Computed values

Formula	System	Functional	Remark	Result
amorphous HfO2 with 6.7 OH per nm²	reaction O-H* + Hf(MeCp)2Me2 → O-Hf(MeCp)2Me* + CH4 (Hf(MeCp)2Me2 = dimethylbis(methylcyclopentadienyl)hafnium) at a full inhibitor layer of aniline (bound by aniline + OH* → C6H6N* + H2O; 4.2 per nm²), 1.19 nm² cell	ωB97M-V//r2SCAN+rVV10	not checked against measurements; from a constrained structure, not a true saddle; one patch of a glass that a learned potential made	E$_{TS}$ − E(separated reactants) 4.24 eV; change in transition-state energy due to the inhibitor (inhibited − uninhibited, most favorable site on each) 4.67 eV
Mo (110), bare	reaction [C6H17N2Si]* + Ru(tmm)(CO)3 → [C6H17N2Si]Ru(tmm)(CO)2* + CO (Ru(tmm)(CO)3 = tricarbonyl(trimethylenemethane)ruthenium) at a full inhibitor layer of bis(dimethylamino)dimethylsilane (bound by SiMe2(NMe2)2 → SiC6H17N2* + ½ H2; 2.0 per nm²), in-plane cell area 1.54 nm²	rev-vdW-DF2//r2SCAN+rVV10	not checked against measurements; from a constrained structure, not a true saddle; the true top may be higher	E$_{TS}$ − E(separated reactants) 1.63 eV; activation barrier from the adsorbed state 2.01 eV
NH$_{2}$/NH-terminated β-Si$_{3}$N$_{4}$(10$\bar{1}$0) (4.5 NH$_{2}$/nm², 4.5 NH/nm²)	etch step (*N)3Si(NH2) + HF(g) + HF(g) → (*N)2SiF(NH2) + *NH + HF(g) (HF breaking the Si-N back bond, with a second HF as the proton's relay), A$_{cell}$ = 1.32 nm²	HSE06-D3(BJ)//r2SCAN+rVV10 with a CCSD(T) cluster correction	r2SCAN+rVV10 missed its lab check on barriers; a higher saddle may lie on the way; a lower path may exist; the saddle covers only a later part of the step	relative TS energy (separated reactants = 0) 0.45 eV
bare TiN(100)	reaction [C2F3O2]* + MoCl5 → Cl* + [C2F3O2]MoCl4* at a full inhibitor layer of CF3COOH (bound by CF3COOH → C2O2F3* + ½ H2; 5.6 per nm²), less one molecule per cell,, 1.78 nm² cell	rev-vdW-DF2//r2SCAN+rVV10	not checked against measurements; from a constrained structure, not a true saddle	E$_{TS}$ − E(separated reactants) 1.90 eV; activation barrier from the adsorbed state 2.26 eV
Ru (0001), bare	reaction HfCp(NMe2)3 → C11H22HfN3* + H* (by C-H scission; HfCp(NMe2)3 = (cyclopentadienyl)tris(dimethylamido)hafnium) at a full inhibitor layer of pyridine (bound by pyridine → pyridine*; 2.5 per nm²), in-plane cell area 1.57 nm²	optB88-vdW//r2SCAN+rVV10	not checked against measurements; an unconfirmed saddle	E$_{TS}$ − E(separated reactants) 0.08 eV; activation barrier from the adsorbed state 1.15 eV; change in transition-state energy due to the inhibitor (inhibited − uninhibited, most favorable site on each) 2.25 eV
a-SiO$_{2}$ slab with 4.1 surface OH per nm²	reaction O-H* + Hf(MeCp)2Me2 → O-Hf(MeCp)2Me* + CH4 (Hf(MeCp)2Me2 = dimethylbis(methylcyclopentadienyl)hafnium) at a full inhibitor layer of (dimethylamino)trimethylsilane (bound by SiMe3(NMe2) + H* → SiC3H9* + C2H7N; 2.8 per nm²), less one molecule per cell,, in-plane cell area 1.45 nm²	HSE06-D3(BJ)//r2SCAN+rVV10	not checked against measurements; one patch of a glass that a learned potential made; the slab has a lower form	E$_{TS}$ − E(separated reactants) 0.32 eV; activation barrier from the adsorbed state 1.28 eV; change in transition-state energy due to the inhibitor (inhibited − uninhibited, most favorable site on each) 0.91 eV; final-state energy with products adsorbed, relative to reactants at infinite separation -1.41 eV; reaction energy to the fully separated products, referenced to the separated reactants -1.94 eV
bare C54-TiSi2(001)	reaction [C2H3O2]* + Hf(NMe2)4 → NMe2* + [C2H3O2]Hf(NMe2)3* (Hf(NMe2)4 = tetrakis(dimethylamido)hafnium) at a full inhibitor layer of acetic acid (bound by AcOH → C2H3O2* + H*; 3.2 per nm²), less one molecule per cell,, 1.57 nm² cell	optB88-vdW//r2SCAN+rVV10	not checked against measurements; an unconfirmed saddle; the slab has a lower form	E$_{TS}$ − E(separated reactants) -0.40 eV; activation barrier from the adsorbed state 1.40 eV
amorphous hydrogenated silicon carbonitride (a-SiCN:H) containing 39 at.% hydrogen (Si$_{36}$N$_{22}$C$_{28}$H$_{54}$ model)	reaction Si-C + CH3OH → Si-OCH3 + H-C of one molecule with one Si-C bond, 3-bond average, typical sites	PBE0-D3(BJ) on r2SCAN+rVV10 geometries	barely checked against measurements; the glass is a bond-switching model; probably about 0.2 eV too low, to judge by coupled cluster on molecules; many such bonds gave no path	E(TS) − E(free molecule) − E(empty glass) 2.58 eV; activation energy E$_{a}$ from the lowest-energy pre-reaction state at the bond 3.12 eV
Si0.5Ge0.5(100)-(2×1), with one Cl on each dimer atom	etch step (*Si)SiCl3 + Cl(g) → *Si• + SiCl4(g) (Cl• breaking the last Si-Si back bond; once the site has reacted with 2 Cl2), 1.22 nm² cell	HSE06-D3(BJ)//r2SCAN+rVV10	this method missed its lab check on barriers; includes the strain of a crowded layer; one random arrangement of the alloy; semilocal DFT tends to lower or remove radicals' barriers; without the halogen atom's spin-orbit coupling	transition-state energy vs. reactants at infinite separation 0.30 eV
a-Al$_{2}$O$_{3}$ slab with 7.2 surface OH per nm²	reaction O-H* + MoCp2H2 → O-MoH2(C5H5)* + CpH (MoCp2H2 = bis(cyclopentadienyl)dihydridomolybdenum) at a full inhibitor layer of acetylacetone (enol) (bound by Hacac + OH* → C5H7O2* + H2O; 3.6 per nm²), less one molecule per cell,, in-plane cell area 1.11 nm²	rev-vdW-DF2//r2SCAN+rVV10	not checked against measurements; an unconfirmed saddle; one patch of a glass that a learned potential made; the slab has a lower form	E$_{TS}$ − E(separated reactants) 2.02 eV; activation barrier from the adsorbed state 2.61 eV; change in transition-state energy due to the inhibitor (inhibited − uninhibited, most favorable site on each) 1.38 eV
bare W(110)	reaction HfCl4 → HfCl3* + Cl* at a full inhibitor layer of benzotriazole (bound by benzotriazole → C6H5N3*; 2.0 per nm²), 1.48 nm² cell	optB88-vdW//r2SCAN+rVV10	not checked against measurements	E$_{TS}$ − E(separated reactants) -1.07 eV; activation barrier from the adsorbed state 0.31 eV; change in transition-state energy due to the inhibitor (inhibited − uninhibited, most favorable site on each) 1.37 eV; final-state energy with products adsorbed, relative to reactants at infinite separation -1.81 eV
Cu (111), bare	reaction RuO4 → RuO3* + O* at a full inhibitor layer of methanethiol (bound by MeSH → CH3S* + ½ H2; 6.1 per nm²), less one molecule per cell,, in-plane cell area 1.48 nm²	optB88-vdW//r2SCAN+rVV10	not checked against measurements; an unconfirmed saddle; the inhibitors move aside, over an unknown barrier	E$_{TS}$ − E(separated reactants) -1.46 eV; activation barrier from the adsorbed state 0.93 eV; change in transition-state energy due to the inhibitor (inhibited − uninhibited, most favorable site on each) 0.44 eV